| Compound | Symmetry | Case | Functional | Remark | Result |
|---|---|---|---|---|---|
| tetragonal YNbO4 | I41/a | - | PBEsol | - | ΔE$_f$ -3.30 eV atom⁻¹ |
| ZnZrTa | Cmme | - | PET-OMAD-S (machine-learned potential) | - | arithmetic mean of the Voigt and Reuss shear moduli 22.50 GPa; modulus of elasticity (Hill average) 63.31 GPa; ν$_{VRH}$ 0.407; longitudinal sound velocity v$_l$ (polycrystalline) 3.685 km/s; transverse acoustic velocity v$_T$ in polycrystalline form 1.461 km/s; Debye temperature from elastic constants 189.0 K |
| Zn6S5Te | Cm | +2% uniaxial strain along [010] | PET-OMat-S (machine-learned potential) | - | energy relative to the unstrained structure 2.153 meV/atom; σ$_{uniaxial}$ (tensile > 0) 1.586 GPa |
| KPbSb | P4/nmm | - | PET-OMAD-S (machine-learned potential) | - | bulk modulus B 19 GPa |
| Sc$_2$ZrMg | Pmmm | - | PBEsol | without LO-TO splitting | maximum zone-center phonon frequency (no LO-TO splitting) 233 cm^-1 |
| ZnCdAt$_4$ | P222$_1$ | - | HSEsol | - | calculated band gap E$_g$ 2.59 eV |
| PdAu3 | I4/mmm | - | PBEsol | - | bulk resistivity at room temperature 2.1 μΩ-cm |
| K$_2$HfBrI$_5$ | I4mm | - | r2SCAN | doubtful | hole conductivity effective mass (directional harmonic mean) 0.773 m_0 |